Computed values

We ran ωB97X-D3(BJ) on gaseous Mn(OH)(acac)⁻ (quintet, anion of: (acetylacetonato)(hydroxo)manganese) and found that its zero-point energy is 3.327 eV.

We ran HSE06 on strontium-doped tetragonal ZrO2 (P42/nmc), 3.12% of cation sites, with O vacancies on 1.56% (compensating) plus 3.12% (uncompensated) of O sites (cell and ions relaxed to zero stress, single Zr31SrO61 SQS cell) (remark: the same calculation in r2SCAN+rVV10 missed its lab check; the tetragonal cell is distorted, and is tetragonal only on average) and found that its mean strain-clamped static permittivity, electronic plus ionic is 34.2, its lowest principal low-frequency permittivity at constant strain, electronic plus ionic is 21.5, its intermediate principal clamped static permittivity ε^S is 36.3 and its largest principal static dielectric constant at fixed strain is 44.7.

We ran RPBE//r²SCAN+rVV10 on the ligand transfer F* + BF2Cl → Cl* + BF3, which hands Cl to a top Li atom (originally bonded to 5 F) on LiF(100) (1.18 nm² cell) (remark: not checked against measurements; the product has a lower form) and found that its reaction energy ΔE = E(separated products) − E(separated reactants) is 0.98 eV and its energy to desorb the gaseous product is 0.09 eV.

We ran r²SCAN on Ta dopant at an Hf lattice site, cation-plane coherent TB on (111), in HfN (hafnium nitride) (Fm-3m) (remark: not checked against measurements; the reference site may not be converged) and found that its segregation energy at the site closest to the fault plane (negative = bound) is -0.090 eV and its change in fault energy per 1% of sites, estimated for a dilute random solid solution is -1.2 mJ/m².

We ran HSE06 on Zn_Hf point defect close to the interface of amorphous HfO2 on amorphous In3GaZn2O8 (a-In3GaZn2O8 side, 0.1 Å from interface 1, site with 6 O nearest neighbors) (remark: one site in one model) and found that its net magnetic moment (spin only) in charge state 0 is 0.00 μ_B, its d_min of the Zn atom (bond to O, q = 0) is 1.991 Å and its IAO-based partial atomic charge on Zn at total charge 0 is 1.52 e.

When the cleavage reaction N2H4(a) → 2 NH2(a) on the CH2CHCH2-covered Mo(321) facet (2.7 CH2CHCH2 per square nanometre) (slab cell with a surface area of 1.11 nm²) is calculated with RPBE//rev-vdW-DF2 (remark: the layer rearranges into a higher form than its reference, and a lower one may exist), the intrinsic activation energy of the surface step, from the adsorbed reactant is 0.10 eV.

When gaseous Al(MeCp)Me (name: methyl(methylcyclopentadienyl)aluminium) is calculated with G0W0@ωB97X-D3(BJ)//ωB97X-D3(BJ) (remark: not checked against measurements), the electron binding energy of occupied level 13, numbered downward from the highest with degenerate levels taken together is 15.1 eV, the electron binding energy of occupied level 14, numbered downward from the highest with degenerate levels taken together is 16.9 eV, the electron binding energy of occupied level 15, numbered downward from the highest with degenerate levels taken together is 18.0 eV, the electron binding energy of occupied level 16, numbered downward from the highest with degenerate levels taken together is 21.4 eV, the electron binding energy of occupied level 17, numbered downward from the highest with degenerate levels taken together is 21.6 eV and the electron binding energy of occupied level 18, numbered downward from the highest with degenerate levels taken together is 22.6 eV.

We ran HSE06 ΔSCF on r²SCAN+rVV10 geometries on a C atom (bonded to 2 H and 2 C) of intact adsorbed (3-aminopropyl)triethoxysilane on dried amorphous SiO2 surface with strained, exposed Si and a free OH density of 1.4 nm⁻² (coverage = 0.69/nm2) (remark: not checked against measurements; one small patch, and a learned potential made the glass; the surface is metastable, as it has a lower form) and found that its core-level C 1s binding-energy shift (relative to C bonded to 2 H and 2 C in gaseous APTES) is 0.87 eV.

When rutile TiO2 with 1 Sc for Ti and 1 Sb for Ti in 16 formula units (lowest arrangement found, stress-free, space group Fmm2, the ideal rutile cell's axes a ≤ b, single domain at 0 K and fixed strain) is calculated with r²SCAN+rVV10 with PBEsol's Born charges and ε∞ (remark: this method missed its lab check; a very soft mode makes the permittivity uncertain along one axis; functionals disagree over twofold along one direction; functionals disagree on whether it's polar; the cell is polar, so this may be a frozen ferroelectric's response; its symmetry isn't settled; undoped rutile TiO2 comes out much too soft), the lowest principal static dielectric constant is 740, the second-largest eigenvalue of the total (electronic + ionic) dielectric tensor is 1380 and the lower bound on the highest principal static permittivity is 1100.

We ran r²SCAN ΔSCF on r²SCAN+rVV10 geometries on a C atom (in a molecule with no bond to the surface; bonded to 2 N) of intact adsorbed 1,3-dimethylimidazol-2-ylidene on dimerized Si(100) (2×1) fully covered by OH/H pairs, one per dimer, with the OH groups in line along one side of the row (coverage = 0.85/nm2) (remark: the surface is metastable, as it has a lower form; at best metastable, as a reacted form is lower; less sure, as electrons probably drifted into a level that the hole pulls down) and found that its binding energy E_b of the carbon 1s level with respect to the vacuum level of the surface without adsorbates (calibrated to one measured line) is 290.43 eV.

When interstitial H (H_i) in CoSi (cobalt silicide) (P213) (most favorable position, H surrounded by 3 Co and 3 Si atoms) is calculated with r²SCAN (remark: rough, from a coarse k-mesh), the V_rel is 2.3 Å³.

We ran r²SCAN on C on S's site next to C on S's site in 2H-MoS2 (P63/mmc) (2H polytype, at the measured lattice, charge -2, D3h symmetry, local vibrational mode: the 4th highest of 4, mostly of atoms other than the defect's C and C, in a phonon gap) and found that its squared amplitude of the normalised mass-weighted eigenvector on a Mo atom 2.03 Å from the defect C, larger of 2 such values is 0.23, its mode KE fraction on one Mo at 2.03 Å from defect C (lower of 2 values) is 0.22, its kinetic energy distribution (KED) fraction for one molybdenum atom 2.02 Å from the defect's carbon is 0.21, its KE(C)/KE(mode) for one of the defect's two C atoms is 0.02 and its mode kinetic energy fraction on the second of the defect's two C atoms is 0.02.

We ran r²SCAN on Mg at the Σ11 (113)[1-10] STGB in fcc Rh (segregant areal density 1.19 nm^-2) (remark: this method missed its lab check) and found that its lowest segregation energy E_seg,min with respect to the most stable solute site in bulk Rh (negative if bound) is -0.20 eV.

We ran r²SCAN on cleavage fracture on (010) planes in ZrSi2 (zirconium silicide) (Cmcm) (C49 (axes c < a < b), 1.53 Å gap between the separated planes, Si outermost on each side) and found that its decohesion energy without relaxation at a separation of 1.4 Å beyond the equilibrium interplanar spacing is 3.089 J m⁻², its decohesion energy without relaxation at a separation of 1.9 Å beyond the equilibrium interplanar spacing is 3.558 J m⁻², its decohesion energy without relaxation at a separation of 2.6 Å beyond the equilibrium interplanar spacing is 3.788 J m⁻², its decohesion energy without relaxation at a separation of 3.6 Å beyond the equilibrium interplanar spacing is 3.877 J m⁻² and its unrelaxed cleavage energy at full separation is 3.911 J m⁻².

We ran r²SCAN on interstitial Re (Re_i) in WN (tungsten nitride) (Pm-3m) (remark: not checked against measurements; it pushes an atom of W off its site) and found that its solution energy of Re relative to bulk Re is 1.56 eV.

When a Zn atom (bonded to 4 O; 3.94 Å from the defect) at interstitial H (charge +1; as a hydroxyl; nearest metals In at 2.5 Å, Zn at 2.5 Å, Zn at 2.6 Å, Zn at 2.8 Å and Zn at 2.8 Å) in amorphous In-Zn oxide (In:Zn = 1:5) is calculated with r²SCAN (remark: such values missed their lab check; a learned potential made the glass; includes a lasting rearrangement of the glass), the ⁶⁷Zn quadrupolar coupling constant C_Q is 33.6 MHz and the quadrupolar asymmetry is 0.79.

When a surface Hf atom (bonded to 3 O, 4 F and H; 2.1 Å below the adsorbate-free surface's top heavy atom) beside intact adsorbed SiH2(NHtBu)2 on fluorinated monoclinic HfO2(-111), with 18.3 F per nm² (coverage 0.76 per nm²) is calculated with HSE06 ΔSCF on r²SCAN+rVV10 geometries (remark: its lab check passed, but had no case like this; the surface is metastable, as it has a lower form; a bond of the surface opens; less sure, as electrons probably drifted into a level that the hole pulls down; less sure for a transition metal in a compound), the hafnium 4f7/2 core-electron binding energy shift (ΔCEBE) from the same level in the substrate is 0.63 eV.

We ran RPBE ΔSCF on r²SCAN+rVV10 geometries on a surface Cu atom (bonded to 7 Cu, and to Si of the adsorbate; level with the adsorbate-free surface's top heavy atom) beside the adsorbed product of the step SiH4 → SiH3* + H* on bare Cu(110) (coverage 0.93 per nm²) (remark: its lab check passed, but had no case like this; the product may have lower forms) and found that its Cu 2p3/2 binding energy (referenced to the Fermi level, calibrated to one measured line) is 932.59 eV and its copper 2p3/2 core-electron binding energy shift (ΔCEBE) from the same level in the substrate is -0.22 eV.

We ran r²SCAN + T-matrix on In on the Al site (InAl) in zinc-blende AlAs (F-43m) (electrically neutral) (remark: not checked against measurements) and found that its f_res,min from the phonon scattering phase shifts, sharp or broad resonance is 2.1 THz.

We ran r²SCAN+rVV10//rev-vdW-DF2 on the reaction Al(C2H5)F2* → AlF2* + C2H5* on Al-terminated NiAl(100) (remark: this method puts whole depositions too far uphill) and found that its reaction energy relative to isolated adsorbed species, without coadsorbate interactions is 0.18 eV.

We ran HSE06-D3(BJ)//r²SCAN+rVV10 on the reaction N-TaCl4* + N2H4 → N-TaCl3(NHNH2)* + HCl (co-reactant's ligand exchange; following N-H* + TaCl5 → N-TaCl4* + HCl; the grafted Ta is bonded to one N of the surface; one surface proton has also moved) on NH2/NH-terminated β-Si3N4(0001) (6.0 and 6.0 nm⁻², respectively) (A_cell = 1.50 nm²) (remark: not checked against measurements) and found that its adsorption energy prior to reaction (negative values indicate binding) is -0.91 eV and its energy of the separated products relative to the separated reactants for the best site identified is 0.53 eV.

We ran collision-limit rate theory on ωB97M-V//ωB97X-D3(BJ) on gas-phase ligand exchange between TiHF3 and AlH3 to form TiH2F2 and AlH2F (remark: not checked against measurements; no saddle was found, and the real rate may be far lower; one step's saddle wasn't found in DFT) and found that its log₁₀ of an upper limit to the reaction efficiency per collision at 100 °C in the high-pressure limit is -2.7, its log₁₀ of an upper limit to the reaction efficiency per collision at 200 °C in the high-pressure limit is -1.9, its log₁₀ of an upper limit to the reaction efficiency per collision at 300 °C in the high-pressure limit is -1.5 and its log₁₀ of an upper limit to the reaction efficiency per collision at 400 °C in the high-pressure limit is -1.1.

We ran rev-vdW-DF2 with spin-orbit coupling on an antiparallel bilayer of CdI2-type ZnCl2 on GaS in AbbA CbA stacking (stacking order: bottom → top, anions: uppercase, in-plane lattices: strained to match) (remark: not checked against measurements) and found that its calculated bandgap energy is 2.5 eV.

We ran transition-state theory with Eckart tunneling on CCSD(T)//ωB97X-D3(BJ) on gas-phase ligand exchange between TaHBr4 and SiH4 to form TaH2Br3 and SiH3Br (remark: not checked against measurements; its basis overbinds saddles with such heavy atoms, so the barrier is probably too low) and found that its log10 k at 100 °C (high-pressure limit, k in cm³ molecule⁻¹ s⁻¹) is -25.4, its log10 k at 200 °C (high-pressure limit, k in cm³ molecule⁻¹ s⁻¹) is -22.9, its log10 k at 300 °C (high-pressure limit, k in cm³ molecule⁻¹ s⁻¹) is -21.2 and its log10 k at 400 °C (high-pressure limit, k in cm³ molecule⁻¹ s⁻¹) is -20.0.